DFT results

MgTa3N4 [P-3m1], (10-11) surface; DFT-r2SCAN; work function φ 3.73 eV
AuCu3-type YIn3 [Pm-3m], (221) surface; DFT-r2SCAN; work function φ 3.88 eV